Calculated properties

compound; system; theory; mean coordination bond length ⟨Ru–O(phosphoryl)⟩ [angstrom]; mean ruthenium–oxygen distance for inner-sphere water ligands [angstrom]; total number of HBs donated to the outer solvating waters; n_HB accepted from outer-shell waters
[Ru(C2H6O7P2)(H2O)4](aq); "octahedral, singlet, ligand bound by 2 phosphoryl O, protonated at alcohol O and phosphoryl O ×2; ligand, in any protonation state: 1-hydroxyethane-1,1-diphosphonate"; B3LYP-D4/C-PCM with 12 explicit outer waters; 2.147; 2.158; 8; 8